Simulation summary

GGA-PBE gives the (010) surface of W3Mo2 (Fmmm) (6.7 Å film) a WF of 4.80 eV.

revPBE predicts that the (001) surface of η-AuSn4 (Ccce) (13.3 Å film) has a WF of 4.13 eV.

LDA gives a (001) thin film of NiCu (about 8 Å thick ({311} on the underlying cubic axes)) a WF of 5.02 eV.

r²SCAN predicts that the (010) facet of lautite (CuAsS) (Pnma) (7.7 Å film) has a WF of 5.17 eV.